PBEsol+DMFT predicts that MnCo5Tl6 in Cmmm (biaxial ε∥ = -1%, (001) plane) has a largest lasting moment of a d shell in the paramagnet of 3.382 μB and a largest instantaneous moment of a d shell of 3.540 μB.